First-principles data

Crystal	Case	Functional	Remark	Result
Ge diffusion along the coincidence interface of Rh(111) with Al-terminated α-Al₂O₃(0001)	3:1 lattice match, 30° rotation, strains of -2.2% and -2.2% in Al₂O₃	r2SCAN	this method missed its lab check; an idealized interface; the cell's two interfaces act on each other across the thin layer	segregation energy from its most stable site in bulk Rh (negative if bound) -0.35 eV
H-terminated Si(110) with an additional 1.6 H per nm²	recoil ejection of SiH2 from the surface, 1.25 nm² cell, 0 K, initial velocity along the outward normal given to the whole SiH₂ unit, which is anchored by 2 Si-Si bonds and whose Si sits 1.30 Å below the top atom	r2SCAN molecular dynamics	not checked against measurements	outward kinetic energy left to the SiH2 once it has escaped (estimated after a recoil of 6.839 eV) 0.28 eV; outward kinetic energy left to the SiH2 once it has escaped (estimated after a recoil of 7.703 eV) 1.33 eV
homogeneous gas reaction TiBr₄ + SiHCl → Ti(SiHBrCl)Br₃ (bond insertion)	-	ωB97X-D3(BJ)	-	Ti-Br distance (reacting bond in the first reactant) 2.30 Å; Ti-Br Mayer bond order (reacting bond in the first reactant) 1.24; Hirshfeld charge on the Ti in the first reactant 0.30 e
crystalline Fe(hfac)2	molecular solid, space group C2/c, 4 f.u. per primitive cell, ordered approximation to the disordered crystal	rev-vdW-DF2	this method missed its lab check on differences between like compounds; this functional's sublimation energies depend on the pseudopotentials	static sublimation energy (no vibrations) 108.4 kJ/mol; sublimation enthalpy at 298 K (estimated as the static energy minus 2RT) 103.5 kJ/mol; energy to separate the crystal into unrelaxed molecules 117.1 kJ/mol; energy change of a free molecule on relaxing from its shape in the crystal -8.7 kJ/mol